Computed values

Crystal & measured & Theory & Remark & Result \\
\hline
amorphous dysprosium tantalate/4H-SiC & - & DFT-r2SCAN & a learned potential made the glass & insulator density 7.959 g/cm^3; ion-clamped dielectric constant of the insulator 3.927 \\
P31c Si3N4(10-10) on P63mc GaN(11-20) & the interface of GaN with Si3N4: valence band offset = 0.4 eV (Si3N4's edge is the higher, (0001) face, type II alignment, GaN (0001) surface, photoemission); the interface of GaN with Si3N4 (amorphous): conduction band offset = 2.3 eV (Si3N4's edge is the higher, approximate, nominal SiN, LPCVD film) & r²SCAN+rVV10 with HSE06 band edges & - & valence-band offset (Si3N4 minus GaN) 0.39 eV; conduction-band offset (Si3N4 minus GaN) 3.33 eV \\